DFT results

At the r2SCAN level, the (010) surface of NbMnB3 (Cmcm) (no spin) shows a work function Φ of 4.6 eV.
At the PBEsol level, a (101̄0)-oriented surface of Fe2P-type Pd₂Si shows a work function Φ of 4.8 eV. Experiment gives Pd2Si (P-62m) a work function of 5.1 eV (approximate mid-value of reported values).